First-principles data

According to DFT (PBEsol), CaGeS2O8 (space group R-3m) has a calculated minimum vertical band gap of 3.889 eV.